Formula, Case, Method, Remark, Result
gas-phase reaction SnCl2 + H2O2 → Sn(OOH)Cl + HCl, -, CCSD(T)//ωB97X-D3(BJ), -, ΔH_r(T = 298 K) 41.7 kJ/mol
the gas-phase ligand exchange SiH(N(CH3)2)3 + AlCl3 → SiCl(N(CH3)2)3 + AlHCl2, -, ωB97M-V//ωB97X-D3(BJ), not checked against measurements, "ΔH_r(T = 298 K) 23.6 kJ/mol; reaction Gibbs free energy (T = 100 °C, p = 1 bar) 19.3 kJ/mol; reaction Gibbs free energy (T = 200 °C, p = 1 bar) 18.2 kJ/mol; reaction Gibbs free energy (T = 300 °C, p = 1 bar) 17.0 kJ/mol; reaction Gibbs free energy (T = 400 °C, p = 1 bar) 15.9 kJ/mol"
gas-phase ligand exchange between SnCl2 and SiH2Cl2 to form SnHCl and SiHCl3, -, PW6B95-D3(BJ)//ωB97X-D3(BJ), not checked against measurements, ΔH_r(T = 298 K) 58.8 kJ/mol
the gas-phase insertion WOCl4 + GeH2 → WO(GeH2Cl)Cl3, -, PW6B95-D3(BJ)//ωB97X-D3(BJ), the same calculation in ωB97M-V missed its lab check on transition metals' reaction enthalpies, ΔH_r(T = 298 K) -175.2 kJ/mol
gas-phase reaction HfHCl3 + H2 → HfH2Cl2 + HCl, -, PBE0-D3(BJ)//ωB97X-D3(BJ), the same calculation in ωB97M-V missed its lab check on transition metals' reaction enthalpies, ΔH_r(T = 298 K) 198.4 kJ/mol
gas-phase abstraction from GaF3 by SiCl3 to form GaF2 and SiCl3F, -, PW6B95-D3(BJ)//ωB97X-D3(BJ), -, ΔH_r(T = 298 K) -131.0 kJ/mol
gas-phase reaction Ga(CH3)I2 + HI → GaI3 + CH4, -, CCSD(T)//ωB97X-D3(BJ), -, ΔH_r(T = 298 K) -119.7 kJ/mol
gas-phase ligand exchange Nb((CH3)3CN)(N(CH3)2)3 + BCl3 → Nb((CH3)3CN)(N(CH3)2)2Cl + BCl2N(CH3)2, -, ωB97M-V//ωB97X-D3(BJ), not checked against measurements, "ΔH_r(T = 298 K) -166.2 kJ/mol; reaction Gibbs free energy (T = 100 °C, p = 1 bar) -171.3 kJ/mol; reaction Gibbs free energy (T = 200 °C, p = 1 bar) -172.6 kJ/mol; reaction Gibbs free energy (T = 300 °C, p = 1 bar) -173.9 kJ/mol; reaction Gibbs free energy (T = 400 °C, p = 1 bar) -175.1 kJ/mol"
gas-phase reaction NbCl5 + PH3 → Nb(PH2)Cl4 + HCl, -, CCSD(T)//ωB97X-D3(BJ), the same calculation in ωB97M-V missed its lab check on transition metals' reaction enthalpies, ΔH_r(T = 298 K) 59.8 kJ/mol
gas-phase reaction TaBr3Cl2 + HCl → TaBr2Cl3 + HBr, -, r2SCAN-D4//ωB97X-D3(BJ), the same calculation in ωB97M-V missed its lab check on transition metals' reaction enthalpies, ΔH_r(T = 298 K) -3.2 kJ/mol
the gas-phase addition WO2Cl2 + SiCl(CH3)3 → WO(Si(CH3)3(O))Cl3, -, ωB97M-V//ωB97X-D3(BJ), not checked against measurements, "ΔH_r(T = 298 K) -69.2 kJ/mol; reaction Gibbs free energy (T = 100 °C, p = 1 bar) -3.8 kJ/mol; reaction Gibbs free energy (T = 200 °C, p = 1 bar) 14.9 kJ/mol; reaction Gibbs free energy (T = 300 °C, p = 1 bar) 33.6 kJ/mol; reaction Gibbs free energy (T = 400 °C, p = 1 bar) 52.3 kJ/mol"
reaction MoF5(g) + SiH2Cl2(g) → Mo(SiHCl2)F4(g) + HF(g), -, CCSD(T)//ωB97X-D3(BJ), not checked against measurements, ΔH_r(T = 298 K) 64.7 kJ/mol
the gas-phase protolysis Ti(N(CH3)2)3Cp + HI → Ti(N(CH3)2)2CpI + HN(CH3)2, -, r2SCAN-D4//ωB97X-D3(BJ), the same calculation in ωB97M-V missed its lab check on transition metals' reaction enthalpies, ΔH_r(T = 298 K) -99.9 kJ/mol
bimolecular gas-phase insertion step SiCl2 + RhCl(PF3)2 → Rh(SiCl3)(PF3)2, -, ωB97M-V//ωB97X-D3(BJ), this method missed its lab check on transition metals' reaction enthalpies; the bond is only partly broken in the product, "ΔH_r(T = 298 K) -223.4 kJ/mol; reaction Gibbs free energy (T = 100 °C, p = 1 bar) -156.4 kJ/mol; reaction Gibbs free energy (T = 200 °C, p = 1 bar) -137.7 kJ/mol; reaction Gibbs free energy (T = 300 °C, p = 1 bar) -119.0 kJ/mol; reaction Gibbs free energy (T = 400 °C, p = 1 bar) -100.5 kJ/mol"
gas-phase ligand exchange between NbI5 and Al(CH3)2Cl to form NbClI4 and Al(CH3)2I, -, PW6B95-D3(BJ)//ωB97X-D3(BJ), not checked against measurements, ΔH_r(T = 298 K) 9.4 kJ/mol
the gas-phase reaction Ru(C2H5)Cp(CO) + C6H5OH → RuH(OC6H5)(C2H5)Cp(CO), "second reactant: a molecular model of a phenolic hydroxyl; surface modeled: an oxidised carbon mask, or a resist", r2SCAN-D4//ωB97X-D3(BJ), "not checked against measurements; a species has a lower, rearranged form; the path may end in a higher isomer of the product", ΔH_r(T = 298 K) 12.2 kJ/mol
the gas-phase oxygen transfer PtCl2(CO)2 + N2O → PtOCl2(CO)2 + N2, -, PBE0-D3(BJ)//ωB97X-D3(BJ), "the same calculation in ωB97M-V missed its lab check on transition metals' reaction enthalpies; a species has a lower, rearranged form; strong spin-orbit coupling is left out", ΔH_r(T = 298 K) 179.7 kJ/mol
the gas-phase addition MoO2Br2 + H2S → MoO(OH)(SH)Br2, -, PBE0-D3(BJ)//ωB97X-D3(BJ), not checked against measurements, ΔH_r(T = 298 K) 12.6 kJ/mol
gas-phase insertion TaH3Cp2 + SiF2 → TaH2(SiHF2)Cp2, -, r2SCAN-D4//ωB97X-D3(BJ), the same calculation in ωB97M-V missed its lab check on transition metals' reaction enthalpies, ΔH_r(T = 298 K) -215.6 kJ/mol
gas-phase reaction Rh(C2H4)2(acac) + H2O → RhH(C2H4)2(acac)(OH), acac: acetylacetonate, r2SCAN-D4//ωB97X-D3(BJ), the same calculation in ωB97M-V missed its lab check on transition metals' reaction enthalpies, ΔH_r(T = 298 K) 80.8 kJ/mol
the gas-phase protolysis TaH(CH3O)4 + H2 → TaH2(CH3O)3 + CH3OH, -, ωB97M-V//ωB97X-D3(BJ), this method missed its lab check on transition metals' reaction enthalpies, "ΔH_r(T = 298 K) 140.0 kJ/mol; reaction Gibbs free energy (T = 100 °C, p = 1 bar) 119.5 kJ/mol; reaction Gibbs free energy (T = 200 °C, p = 1 bar) 113.8 kJ/mol; reaction Gibbs free energy (T = 300 °C, p = 1 bar) 108.4 kJ/mol; reaction Gibbs free energy (T = 400 °C, p = 1 bar) 103.1 kJ/mol"
the gas-phase abstraction Pt(CH3)2(CO)2 + OH → Pt(CH2)(CH3)(CO)2 + H2O, -, PBE0-D3(BJ)//ωB97X-D3(BJ), the same calculation in ωB97M-V missed its lab check on transition metals' reaction enthalpies, ΔH_r(T = 298 K) -83.7 kJ/mol
the gas-phase ligand exchange TaF5 + BBr3 → TaBrF4 + BBr2F, -, CCSD(T)//ωB97X-D3(BJ), not checked against measurements, ΔH_r(T = 298 K) -31.8 kJ/mol
gas-phase ligand exchange between Ta(CH3)2Cl3 and Al(CH3)3 to form Ta(CH3)3Cl2 and Al(CH3)2Cl, -, ωB97M-V//ωB97X-D3(BJ), not checked against measurements, "ΔH_r(T = 298 K) -20.6 kJ/mol; reaction Gibbs free energy (T = 100 °C, p = 1 bar) -21.4 kJ/mol; reaction Gibbs free energy (T = 200 °C, p = 1 bar) -21.5 kJ/mol; reaction Gibbs free energy (T = 300 °C, p = 1 bar) -21.6 kJ/mol; reaction Gibbs free energy (T = 400 °C, p = 1 bar) -21.6 kJ/mol"
the gas-phase ligand exchange InF3 + SiCl4 → InClF2 + SiCl3F, -, PW6B95-D3(BJ)//ωB97X-D3(BJ), not checked against measurements, ΔH_r(T = 298 K) -113.1 kJ/mol
gas-phase reaction W(OH)3Cl2 + H2O → W(OH)4Cl + HCl, -, PBE0-D3(BJ)//ωB97X-D3(BJ), the same calculation in ωB97M-V missed its lab check on transition metals' reaction enthalpies; strong spin-orbit coupling is left out, ΔH_r(T = 298 K) 17.2 kJ/mol
the gas-phase protolysis WCl2I3 + HI → WClI4 + HCl, -, PW6B95-D3(BJ)//ωB97X-D3(BJ), the same calculation in ωB97M-V missed its lab check on transition metals' reaction enthalpies; strong spin-orbit coupling is left out, ΔH_r(T = 298 K) -1.7 kJ/mol
gas-phase addition reaction of MoOF4 with N2H4 giving Mo(NH2NH)(OH)F4, -, PBE0-D3(BJ)//ωB97X-D3(BJ), not checked against measurements, ΔH_r(T = 298 K) -14.8 kJ/mol
the gas-phase protolysis Ir(acac)(cod) + HCOOH → Ir(HCOO)(cod) + Hacac, "Hacac: acetylacetone (enol), acac: acetylacetonate, cod: 1,5-cyclooctadiene", PBE0-D3(BJ)//ωB97X-D3(BJ), the same calculation in ωB97M-V missed its lab check on transition metals' reaction enthalpies, ΔH_r(T = 298 K) 48.5 kJ/mol
gas-phase ligand exchange between RhF6 and Al(C2H5)3 to form Rh(C2H5)F5 and Al(C2H5)2F, -, ωB97M-V//ωB97X-D3(BJ), "not checked against measurements; a species has a lower, rearranged form; a species is a high-lying quartet, not what would really form", "ΔH_r(T = 298 K) -352.2 kJ/mol; reaction Gibbs free energy (T = 100 °C, p = 1 bar) -369.6 kJ/mol; reaction Gibbs free energy (T = 200 °C, p = 1 bar) -374.3 kJ/mol; reaction Gibbs free energy (T = 300 °C, p = 1 bar) -379.2 kJ/mol; reaction Gibbs free energy (T = 400 °C, p = 1 bar) -384.1 kJ/mol"
gas-phase ligand exchange between Hf(C2H5)Cl3 and Zn(C2H5)2 to form Hf(C2H5)2Cl2 and Zn(C2H5)Cl, -, r2SCAN-D4//ωB97X-D3(BJ), not checked against measurements, ΔH_r(T = 298 K) 37.7 kJ/mol
gas-phase reaction RuF5 + CH3CH2OH → Ru(CH3CH2O)F4 + HF, -, CCSD(T)//ωB97X-D3(BJ), the same calculation in ωB97M-V missed its lab check on transition metals' reaction enthalpies, ΔH_r(T = 298 K) -92.5 kJ/mol